{"formula": "orthorhombic antipolar ZrO₂ (space group No. 61, Pbca) containing aluminum on 12.5% of its cation sites and charge-balancing oxygen vacancies on 3.12% of its O sites", "case": "no applied stress, one SQS realization with cell contents Zr₂₈Al₄O₆₂", "xc": "HSE06 on r2SCAN+rVV10 geometries", "remark": "not checked against measurements; the polar phase is strongly distorted", "relative energy with respect to the ferroelectric Pca2_1 phase [meV per formula unit]": 47.2}
{"formula": "Ge:Sb (Fd-3m, [Sb] = 3.4×10²⁰ cm⁻³, 0.781% of Ge sites)", "case": "periodic charge-neutral doping, pristine r2SCAN lattice constants, SOC not included, using the L-valley conduction band edge", "xc": "r2SCAN", "remark": "not checked against measurements; the sampled k-points may miss some valleys", "E_F − E_CBM [eV]": 0.290}